formula	system	functional	remark	result
amorphous Si3N4 film surface with NH2 and NH site densities of 4.3 and 4.3 nm⁻², respectively	reaction Mo(CO)6 → Mo(CO)5* + CO at a full inhibitor layer of benzotriazole (bound by benzotriazole + NH2* → C6H4N3* + NH3; 3.4 per nm²), 1.16 nm² cell	r2SCAN+rVV10	not checked against measurements; a higher saddle may lie on the way; from a constrained structure, not a true saddle; its edge-sharing tetrahedra may be unusually reactive; one patch of a glass that a learned potential made; the constraint may raise the top; the slab has a lower form	transition-state energy (relative to the separated reactants) 2.63 eV; activation barrier (from the adsorbed state) 3.27 eV; shift of the transition-state energy by the inhibitor (inhibited less uninhibited surface, each at its best site) 2.09 eV
Ru(0001) surface with a 1/4 ML p(2×2) oxygen adlayer in hcp hollow sites	Hf atom (bonded to 4 N, and to O of the surface) of intact adsorbed Hf(NMe2)4, coverage 0.99 per nm²	RPBE ΔSCF on r2SCAN+rVV10 geometries	its lab check passed, but had no case like this; its calibration, in a metal, may not carry over; less sure for a transition metal in a compound	core-level Hf 4f7/2 binding energy (from the Fermi level, calibrated to one measured line) 15.19 eV
H transfer from H2O* to hfac* to form Hhfac* and OH* on the Ir(111) surface	Hhfac: hexafluoroacetylacetone (enol), hfac: hexafluoroacetylacetonate	optB88-vdW//rev-vdW-DF2	not checked against measurements	reaction energy (each species adsorbed separately) 0.21 eV
V_O near the a-HfO2/a-In2O3 interface	6.5 Å into the amorphous In2O3 from interface 1, at a site bonded to 4 In	r2SCAN meta-GGA	one site in one model; shallow levels aren't counted; a lower structure may be missing	stable charge across the gap of amorphous In2O3 2 e